## Fe1 Ta5 W4 (P4/mmm)
r²SCAN results
volume: 16.4 A^3/atom